Calculated properties

* gas-phase dissociation BuPO3H2 → CH3CH2CH2CH2P(O)OH + OH, parent molecule: butylphosphonic acid: ωB97M-V//ωB97X-D3(BJ) (remark: not checked against measurements) bond dissociation energy at 0 K 5.12 eV
* splitting of a free C2H5Br molecule into neutral C2H5 and Br fragments, parent molecule: bromoethane: CCSD(T)//ωB97X-D3(BJ) (remark: not checked against measurements) bond dissociation energy at 0 K 2.94 eV
* the gas-phase dissociation iPrCp → C5H4 (SMILES [C]1C=CC=C1) + iPr, parent molecule: isopropylcyclopentadienyl radical: CCSD(T)//ωB97X-D3(BJ) (remark: not checked against measurements) bond dissociation energy at 0 K 4.37 eV
* gas-phase dissociation CoMe2 → CoMe + CH3: ωB97M-V//ωB97X-D3(BJ) (remark: not checked against measurements) bond dissociation energy at 0 K 2.09 eV
* gas-phase dissociation SnMe3Br → SnMe3 + Br: CCSD(T)//ωB97X-D3(BJ) (remark: not checked against measurements) bond dissociation energy at 0 K 3.71 eV
* gas-phase Fe(PF3)2 fragmentation yielding Fe(PF3) and PF3: B2GP-PLYP-D3(BJ)//ωB97X-D3(BJ) (remark: not checked against measurements; spin-contaminated; a ground state's spin is unsure) bond dissociation energy at 0 K 1.00 eV
* gas-phase CoCl(CO)2 fragmentation yielding CoCl(CO) and CO: PBE0-D3(BJ)//ωB97X-D3(BJ) (remark: not checked against measurements) bond dissociation energy at 0 K 0.99 eV
* the gas-phase dissociation CH3CF=CH2 → CH2CFCH2 + H, parent molecule: 2-fluoropropene: ωB97M-V//ωB97X-D3(BJ) (remark: not checked against measurements) bond dissociation energy at 0 K 3.78 eV
* gas-phase dissociation ScCp3 → ScCp2 + Cp: r²SCAN-D4//ωB97X-D3(BJ) (remark: not checked against measurements) bond dissociation energy at 0 K 2.93 eV
* splitting of a free TaHF molecule into neutral TaH and F fragments: r²SCAN-D4//ωB97X-D3(BJ) (remark: not checked against measurements; includes a large, rough spin-orbit shift; a ground state's spin is unsure) bond dissociation energy at 0 K 6.52 eV
* gas-phase TiF(NH3) fragmentation yielding TiF and NH3: ωB97M-V//ωB97X-D3(BJ) (remark: not checked against measurements; a ground state's spin is unsure) bond dissociation energy at 0 K 0.87 eV
* the gas-phase dissociation Ir(acac)3 → Ir(acac)2 + acac, acac: acetylacetonato: PBE0-D3(BJ)//ωB97X-D3(BJ) (remark: not checked against measurements) bond dissociation energy at 0 K 3.27 eV